Computed values

(NH₃)₂·H₂O (space group P2₁/c); r2SCAN+rVV10; ΔE(VB1–VB2): 0.00 eV
AgIn₂SbTe₂ (space group Cmc2₁); r2SCAN+rVV10; ΔE(VB1–VB2): 0.12 eV
vacancy-ordered double perovskite cesium hexachloroplatinate (space group Fm-3m); r2SCAN+rVV10; ΔE(VB1–VB2): 0.00 eV
Y₂Si₉B₃₆C (space group Cm); r²SCAN; ΔE(VB1–VB2): 0.28 eV
K3Zn(NO3)Cl4 (space group Pnma); r²SCAN; ΔE(VB1–VB2): 0.00 eV
Pb₂TmPaS₆ (space group R3); r2SCAN+rVV10; ΔE(VB1–VB2): 0.12 eV
Bi4O5Br2 (space group P21); r²SCAN; ΔE(VB1–VB2): 0.00 eV
BiOF (bismuth oxyfluoride) (space group R-3m); r²SCAN; ΔE(VB1–VB2): 0.64 eV